Relaxed structures from a DFT study of interstitial Ta at the 90° Shockley partial in Si (Fd-3m)

They can include metastable forms and reference structures, such as a clean host or a free molecule. Learned potentials proposed many of the starting structures, and made any amorphous part.

The defect in the dipole's cell (Si576Ta, net moment 1 μB), relaxed in r2SCAN:
577
Lattice="18.8433 -18.9121 -0.0004 21.0148 18.9121 -0.0003 0 0 15.3992" pbc="T T T"
Si 16.451 -12.996 0.041
Si 23.083 -12.986 0.044
Si 18.667 -12.204 0.037
Si 25.254 -12.15 0.039
Si 11.929 -9.844 0.028
Si 7.476 -6.652 0.048
Si 9.708 -5.787 0.045
Si 30.703 5.872 0.024
Si 32.958 6.669 0.042
Si 26.249 9.068 0.003
Si 28.49 9.861 0.028
Si 15.185 12.145 0.026
Si 21.758 12.212 0.034
Si 17.354 12.989 0.032
Si 23.971 13.003 0.045
Si 21.005 -16.149 0.096
Si 16.548 -15.354 0.077
Si 9.699 -3.37 0.066
Si 31.889 -3.158 0.056
Si 5.072 -2.745 0.104
Si 35.352 2.739 0.091
Si 8.644 2.9 0.129
Si 30.687 3.488 0.081
Si 4.337 3.573 0.099
Si 17.262 15.34 0.08
Si 23.876 15.362 0.085
Si 19.433 16.158 0.086
Si 37.963 -0.396 0.164
Si 2.483 0.406 0.182
Si 35.708 0.392 0.217
Si 4.74 -0.389 0.255
Si 31.563 -0.938 0.391
Si 9.091 0.622 0.53
Si 11.359 0.629 1.425
Si 15.74 -0.398 1.697
Si 29.054 -0.438 1.701
Si 13.152 -3.475 1.825
Si 19.904 -3.544 1.836
Si 26.486 -3.544 1.834
Si 28.694 -2.779 1.815
Si 15.452 -2.744 1.823
Si 22.141 -2.735 1.833
Si 22.379 -0.381 1.789
Si 18.002 0.389 1.764
Si 24.623 0.422 1.766
Si 18.279 2.737 1.822
Si 11.771 2.911 1.786
Si 20.512 3.549 1.84
Si 13.986 3.595 1.806
Si 14.049 5.934 1.845
Si 15.288 -9.849 1.927
Si 21.952 -9.837 1.921
Si 28.52 -9.793 1.87
Si 17.522 -9.061 1.917
Si 24.149 -9.023 1.913
Si 30.738 -6.781 1.866
Si 17.56 -6.696 1.878
Si 24.179 -6.675 1.877
Si 13.087 -5.856 1.879
Si 19.794 -5.904 1.873
Si 26.387 -5.891 1.858
Si 24.931 2.77 1.857
Si 27.209 3.55 1.917
Si 20.625 5.907 1.873
Si 27.304 5.911 1.916
Si 16.259 6.691 1.868
Si 22.856 6.705 1.886
Si 9.684 6.802 1.863
Si 16.287 9.032 1.905
Si 22.896 9.067 1.919
Si 11.902 9.813 1.867
Si 18.48 9.847 1.915
Si 25.126 9.856 1.934
Si 17.689 -16.145 2.011
Si 19.887 -15.348 2.012
Si 13.074 -13.042 1.974
Si 19.785 -12.991 1.967
Si 15.306 -12.224 1.96
Si 21.983 -12.193 1.963
Si 10.813 -9.025 1.957
Si 10.829 -6.619 1.958
Si 32.938 -6.037 1.973
Si 6.321 -5.883 1.978
Si 6.251 -3.511 2.015
Si 35.008 -2.767 2.01
Si 8.471 -2.647 2.027
Si 31.91 2.624 1.989
Si 5.436 2.772 2.034
Si 34.154 3.489 1.993
Si 7.564 3.665 2.041
Si 7.505 5.997 1.97
Si 29.575 6.637 1.97
Si 29.606 9.042 1.956
Si 18.449 12.201 1.954
Si 25.108 12.225 1.965
Si 20.645 13.001 1.964
Si 20.545 15.357 2.005
Si 22.739 16.155 2.017
Si 32.909 -3.718 2.054
Si 1.415 -0.398 2.1
Si 34.608 -0.418 2.14
Si 39.02 0.408 2.089
Si 5.809 0.425 2.202
Si 32.274 0.248 2.27
Si 8.088 -0.309 2.389
Si 12.374 -0.304 3.421
Si 14.667 0.403 3.598
Si 27.907 0.357 3.571
Si 29.643 -3.74 3.74
Si 25.424 -2.736 3.746
Si 12.029 -2.647 3.742
Si 19.069 -0.404 3.702
Si 25.665 -0.384 3.683
Si 21.315 0.41 3.721
Si 14.991 2.747 3.724
Si 10.768 3.76 3.737
Si 18.637 -9.845 3.847
Si 25.226 -9.82 3.842
Si 14.166 -9.054 3.847
Si 20.852 -9.049 3.84
Si 27.422 -9.044 3.797
Si 14.199 -6.671 3.808
Si 20.886 -6.692 3.803
Si 27.426 -6.724 3.783
Si 29.642 -6.045 3.779
Si 16.454 -5.906 3.798
Si 23.099 -5.885 3.797
Si 16.554 -3.542 3.756
Si 23.205 -3.531 3.763
Si 18.817 -2.756 3.759
Si 28.346 2.679 3.799
Si 21.586 2.762 3.77
Si 17.216 3.529 3.75
Si 23.839 3.559 3.785
Si 17.324 5.883 3.787
Si 23.956 5.922 3.812
Si 10.775 6.065 3.776
Si 12.995 6.74 3.775
Si 19.535 6.694 3.802
Si 26.204 6.711 3.842
Si 13 9.061 3.794
Si 19.574 9.052 3.835
Si 15.207 9.806 3.838
Si 21.786 9.852 3.848
Si 21.006 -16.149 3.944
Si 16.542 -15.355 3.925
Si 16.449 -12.995 3.89
Si 23.082 -12.988 3.894
Si 18.666 -12.205 3.886
Si 25.253 -12.153 3.888
Si 11.927 -9.856 3.878
Si 7.478 -6.65 3.899
Si 9.709 -5.785 3.896
Si 9.7 -3.369 3.917
Si 31.775 -2.894 3.942
Si 35.342 2.744 3.936
Si 30.693 3.356 3.899
Si 4.338 3.571 3.948
Si 30.71 5.78 3.886
Si 32.94 6.654 3.893
Si 26.245 9.082 3.864
Si 28.491 9.864 3.883
Si 15.188 12.133 3.889
Si 21.76 12.211 3.883
Si 17.35 12.994 3.883
Si 23.973 13.003 3.894
Si 17.257 15.349 3.931
Si 23.88 15.362 3.933
Si 19.431 16.158 3.936
Si 5.075 -2.744 3.952
Si 37.939 -0.399 4.01
Si 2.491 0.407 4.027
Si 8.642 2.9 3.979
Si 4.746 -0.389 4.102
Si 35.669 0.387 4.057
Si 31.264 -0.617 4.277
Si 9.09 0.622 4.38
Si 29.025 -0.597 5.342
Si 11.357 0.629 5.275
Si 15.741 -0.398 5.551
Si 22.381 -0.383 5.649
Si 18.002 0.388 5.624
Si 24.624 0.418 5.62
Si 11.77 2.911 5.636
Si 28.519 -9.792 5.72
Si 30.738 -6.783 5.713
Si 17.561 -6.694 5.729
Si 24.167 -6.689 5.726
Si 13.088 -5.856 5.729
Si 19.795 -5.902 5.725
Si 26.373 -5.918 5.706
Si 26.436 -3.579 5.677
Si 13.152 -3.475 5.676
Si 19.905 -3.544 5.69
Si 28.651 -2.891 5.652
Si 15.453 -2.744 5.676
Si 22.14 -2.735 5.687
Si 18.276 2.736 5.676
Si 24.947 2.762 5.7
Si 20.506 3.549 5.697
Si 27.244 3.509 5.721
Si 13.984 3.596 5.657
Si 14.048 5.935 5.696
Si 20.624 5.908 5.726
Si 16.26 6.683 5.716
Si 22.854 6.707 5.74
Si 9.683 6.803 5.713
Si 11.903 9.813 5.717
Si 13.086 -13.025 5.822
Si 19.784 -12.992 5.817
Si 15.313 -12.214 5.81
Si 21.982 -12.196 5.812
Si 15.293 -9.842 5.776
Si 21.947 -9.842 5.77
Si 17.526 -9.057 5.768
Si 10.814 -9.027 5.805
Si 24.143 -9.033 5.763
Si 10.83 -6.621 5.808
Si 32.922 -5.991 5.797
Si 6.321 -5.881 5.829
Si 32.867 -3.657 5.849
Si 31.945 2.646 5.847
Si 27.322 5.883 5.753
Si 7.505 5.997 5.82
Si 29.589 6.626 5.802
Si 16.291 9.02 5.752
Si 29.609 9.033 5.803
Si 22.896 9.069 5.771
Si 18.481 9.846 5.763
Si 25.123 9.865 5.79
Si 18.452 12.201 5.799
Si 25.107 12.231 5.818
Si 20.647 13.001 5.811
Si 17.69 -16.143 5.857
Si 19.887 -15.348 5.859
Si 6.251 -3.509 5.865
Si 34.996 -2.765 5.859
Si 8.471 -2.646 5.877
Si 1.42 -0.397 5.939
Si 39.028 0.41 5.92
Si 5.434 2.772 5.885
Si 34.168 3.514 5.85
Si 7.563 3.665 5.891
Si 20.55 15.356 5.85
Si 22.743 16.155 5.863
Si 34.609 -0.42 6.006
Si 32.313 0.298 6.13
Si 5.809 0.426 6.053
Si 8.088 -0.308 6.239
Si 12.37 -0.305 7.271
Si 28.048 0.315 7.354
Si 14.662 0.403 7.448
Si 25.751 -0.387 7.493
Si 27.422 -9.043 7.649
Si 27.428 -6.723 7.635
Si 29.646 -6.046 7.631
Si 16.457 -5.903 7.65
Si 23.105 -5.882 7.648
Si 29.654 -3.742 7.599
Si 16.557 -3.541 7.608
Si 23.212 -3.526 7.615
Si 18.821 -2.754 7.613
Si 25.434 -2.732 7.598
Si 12.028 -2.647 7.592
Si 19.078 -0.403 7.561
Si 21.33 0.408 7.582
Si 14.987 2.747 7.575
Si 28.383 2.664 7.618
Si 21.596 2.76 7.617
Si 17.211 3.528 7.602
Si 23.854 3.556 7.628
Si 10.768 3.761 7.587
Si 17.323 5.88 7.637
Si 10.775 6.066 7.627
Si 12.993 6.744 7.626
Si 12.998 9.066 7.647
Si 16.456 -12.989 7.74
Si 23.081 -12.988 7.744
Si 18.671 -12.2 7.736
Si 25.253 -12.153 7.739
Si 11.93 -9.851 7.728
Si 18.64 -9.841 7.698
Si 25.226 -9.819 7.692
Si 14.17 -9.05 7.697
Si 20.855 -9.046 7.691
Si 7.477 -6.652 7.747
Si 14.201 -6.669 7.659
Si 20.89 -6.688 7.654
Si 9.708 -5.787 7.745
Si 30.719 3.38 7.74
Si 30.715 5.796 7.734
Si 23.962 5.918 7.66
Si 19.533 6.696 7.652
Si 26.213 6.695 7.677
Si 32.946 6.662 7.742
Si 19.573 9.054 7.685
Si 26.25 9.071 7.706
Si 15.206 9.812 7.671
Si 21.785 9.854 7.698
Si 28.493 9.862 7.727
Si 15.186 12.14 7.702
Si 21.76 12.213 7.732
Si 17.352 12.991 7.725
Si 23.972 13.007 7.746
Si 21 -16.149 7.795
Si 16.553 -15.348 7.776
Si 9.699 -3.371 7.767
Si 31.793 -2.902 7.787
Si 5.074 -2.743 7.802
Si 37.972 -0.395 7.845
Si 35.359 2.754 7.784
Si 8.642 2.901 7.829
Si 4.334 3.571 7.799
Si 17.266 15.343 7.765
Si 23.879 15.365 7.784
Si 19.437 16.158 7.776
Si 2.485 0.407 7.876
Si 35.725 0.402 7.882
Si 4.742 -0.388 7.951
Si 31.331 -0.621 8.128
Si 9.088 0.623 8.231
Si 11.356 0.629 9.125
Si 29.099 -0.588 9.206
Si 15.736 -0.398 9.399
Si 26.458 -3.566 9.529
Si 13.151 -3.475 9.526
Si 19.915 -3.54 9.542
Si 28.676 -2.876 9.509
Si 15.451 -2.744 9.525
Si 22.155 -2.731 9.541
Si 22.44 -0.382 9.492
Si 17.996 0.39 9.47
Si 24.715 0.406 9.46
Si 18.276 2.738 9.524
Si 24.967 2.757 9.54
Si 11.769 2.911 9.486
Si 27.261 3.498 9.546
Si 13.983 3.597 9.507
Si 20.508 3.55 9.54
Si 14.047 5.936 9.546
Si 15.297 -9.838 9.627
Si 21.951 -9.839 9.621
Si 28.52 -9.79 9.572
Si 17.529 -9.053 9.618
Si 24.147 -9.028 9.614
Si 30.737 -6.77 9.573
Si 17.566 -6.69 9.58
Si 24.175 -6.683 9.577
Si 32.94 -6.028 9.627
Si 13.087 -5.856 9.579
Si 19.801 -5.898 9.576
Si 26.381 -5.907 9.558
Si 20.624 5.909 9.573
Si 27.329 5.875 9.589
Si 29.589 6.637 9.645
Si 16.258 6.688 9.562
Si 22.854 6.707 9.585
Si 9.683 6.805 9.564
Si 16.289 9.027 9.592
Si 22.896 9.069 9.619
Si 11.901 9.822 9.572
Si 18.48 9.847 9.612
Si 25.126 9.858 9.634
Si 18.451 12.201 9.646
Si 17.685 -16.143 9.714
Si 19.884 -15.347 9.714
Si 13.093 -13.018 9.67
Si 19.785 -12.991 9.668
Si 15.319 -12.209 9.66
Si 21.983 -12.194 9.663
Si 10.814 -9.026 9.654
Si 10.829 -6.621 9.658
Si 6.32 -5.881 9.677
Si 32.91 -3.711 9.658
Si 6.249 -3.509 9.715
Si 35.018 -2.774 9.694
Si 8.47 -2.646 9.727
Si 31.965 2.651 9.68
Si 5.435 2.773 9.734
Si 34.179 3.523 9.698
Si 7.563 3.666 9.741
Si 7.505 5.998 9.671
Si 29.608 9.039 9.651
Si 25.108 12.227 9.666
Si 20.646 13.003 9.66
Si 20.549 15.358 9.697
Si 22.741 16.157 9.714
Si 1.419 -0.395 9.794
Si 34.689 -0.42 9.818
Si 39.028 0.412 9.774
Si 32.439 0.316 9.904
Si 5.806 0.426 9.903
Si 8.085 -0.309 10.089
Si 12.369 -0.304 11.121
Si 28.158 0.327 11.267
Si 14.661 0.404 11.297
Si 12.027 -2.647 11.441
Si 19.081 -0.403 11.397
Si 25.831 -0.381 11.363
Si 21.335 0.408 11.406
Si 14.99 2.748 11.423
Si 10.768 3.76 11.437
Si 18.642 -9.841 11.548
Si 25.23 -9.814 11.543
Si 14.17 -9.05 11.547
Si 20.858 -9.043 11.542
Si 27.426 -9.035 11.5
Si 14.201 -6.669 11.509
Si 20.897 -6.685 11.505
Si 27.435 -6.712 11.488
Si 29.646 -6.011 11.49
Si 16.456 -5.903 11.499
Si 23.114 -5.874 11.5
Si 29.673 -3.697 11.472
Si 16.556 -3.541 11.456
Si 23.234 -3.518 11.468
Si 18.819 -2.754 11.459
Si 25.464 -2.72 11.457
Si 28.383 2.677 11.458
Si 21.596 2.76 11.458
Si 17.213 3.534 11.45
Si 23.852 3.554 11.461
Si 17.321 5.889 11.487
Si 23.961 5.916 11.504
Si 10.775 6.065 11.476
Si 12.993 6.744 11.476
Si 19.534 6.697 11.501
Si 26.214 6.686 11.517
Si 12.999 9.066 11.496
Si 19.572 9.055 11.534
Si 15.21 9.802 11.52
Si 21.785 9.854 11.547
Si 15.194 12.125 11.547
Si 21.005 -16.148 11.645
Si 16.538 -15.353 11.636
Si 16.453 -12.993 11.591
Si 23.083 -12.986 11.595
Si 18.67 -12.201 11.587
Si 25.255 -12.149 11.59
Si 11.931 -9.851 11.578
Si 7.476 -6.65 11.597
Si 9.707 -5.786 11.594
Si 9.698 -3.37 11.616
Si 31.857 -2.965 11.578
Si 35.336 2.746 11.646
Si 30.706 3.389 11.558
Si 4.338 3.573 11.649
Si 30.718 5.803 11.571
Si 32.948 6.662 11.59
Si 26.25 9.065 11.553
Si 28.49 9.865 11.574
Si 21.758 12.213 11.582
Si 17.355 12.989 11.576
Si 23.971 13.005 11.594
Si 17.27 15.343 11.614
Si 23.876 15.363 11.634
Si 19.44 16.159 11.628
Si 5.072 -2.744 11.653
Si 37.971 -0.394 11.705
Si 2.485 0.407 11.729
Si 35.72 0.397 11.742
Si 8.641 2.9 11.679
Si 31.474 -0.686 11.792
Si 4.741 -0.389 11.803
Si 9.087 0.622 12.081
Si 11.355 0.629 12.975
Si 29.433 -0.418 13.096
Si 15.741 -0.397 13.245
Si 22.41 -0.383 13.326
Si 18.002 0.391 13.312
Si 24.674 0.412 13.268
Si 11.77 2.911 13.336
Si 28.52 -9.791 13.421
Si 30.736 -6.769 13.42
Si 17.562 -6.695 13.428
Si 24.197 -6.66 13.427
Si 13.087 -5.855 13.428
Si 19.797 -5.902 13.423
Si 26.409 -5.866 13.409
Si 13.151 -3.474 13.375
Si 19.909 -3.543 13.387
Si 26.535 -3.511 13.379
Si 15.452 -2.743 13.373
Si 22.148 -2.733 13.382
Si 28.753 -2.713 13.374
Si 18.279 2.739 13.371
Si 24.946 2.759 13.382
Si 20.513 3.55 13.387
Si 27.235 3.491 13.38
Si 13.985 3.596 13.356
Si 14.049 5.935 13.395
Si 20.625 5.909 13.421
Si 27.316 5.87 13.441
Si 16.258 6.693 13.417
Si 22.856 6.705 13.432
Si 9.684 6.804 13.414
Si 11.901 9.823 13.421
Si 13.076 -13.042 13.52
Si 19.788 -12.988 13.518
Si 15.308 -12.224 13.51
Si 21.987 -12.187 13.513
Si 15.289 -9.849 13.476
Si 21.959 -9.83 13.471
Si 17.523 -9.06 13.468
Si 10.813 -9.025 13.502
Si 24.157 -9.011 13.463
Si 10.828 -6.62 13.507
Si 32.949 -6.053 13.477
Si 6.32 -5.882 13.528
Si 32.942 -3.742 13.476
Si 31.891 2.609 13.488
Si 7.505 5.998 13.52
Si 29.574 6.639 13.474
Si 16.286 9.034 13.451
Si 29.604 9.043 13.498
Si 22.896 9.067 13.468
Si 18.48 9.847 13.463
Si 25.126 9.856 13.481
Si 18.45 12.201 13.5
Si 25.107 12.225 13.514
Si 20.645 13.002 13.512
Si 17.693 -16.143 13.561
Si 19.89 -15.345 13.562
Si 6.248 -3.51 13.566
Si 35.032 -2.773 13.551
Si 8.469 -2.646 13.577
Si 1.418 -0.397 13.647
Si 39.027 0.41 13.633
Si 5.435 2.772 13.585
Si 34.136 3.487 13.575
Si 7.563 3.666 13.592
Si 20.545 15.357 13.552
Si 22.739 16.155 13.566
Si 34.682 -0.421 13.697
Si 32.407 0.253 13.67
Si 5.806 0.425 13.754
Si 8.085 -0.309 13.94
Si 12.372 -0.305 14.97
Si 14.665 0.404 15.145
Si 19.077 -0.403 15.244
Si 25.646 -0.412 15.213
Ta 30.278 0.967 15.163
Si 27.425 -9.037 15.348
Si 27.431 -6.715 15.336
Si 29.642 -6.018 15.338
Si 16.455 -5.904 15.347
Si 23.104 -5.885 15.346
Si 29.651 -3.7 15.307
Si 16.555 -3.541 15.304
Si 23.211 -3.532 15.311
Si 18.818 -2.754 15.306
Si 25.442 -2.759 15.297
Si 12.028 -2.647 15.291
Si 21.328 0.41 15.254
Si 27.846 0.375 15.279
Si 14.991 2.747 15.272
Si 21.597 2.761 15.31
Si 17.215 3.532 15.299
Si 23.854 3.556 15.319
Si 10.77 3.76 15.286
Si 17.322 5.887 15.337
Si 10.777 6.065 15.326
Si 12.995 6.742 15.324
Si 13.001 9.063 15.343
Si 18.638 -9.844 15.397
Si 25.229 -9.814 15.392
Si 14.17 -9.05 15.396
Si 20.854 -9.048 15.39
Si 14.2 -6.668 15.358
Si 20.889 -6.691 15.352
Si 28.256 2.762 15.379
Si 23.959 5.918 15.355
Si 19.535 6.696 15.35
Si 26.211 6.691 15.372
Si 19.572 9.054 15.385
Si 15.206 9.816 15.383
Si 21.785 9.852 15.397
